First-principles data

- MgZn4S3Se2 (R3m), -1.6% biaxial strain in the (0001) plane: vdW-DF-cx volume 22 Å³ per atom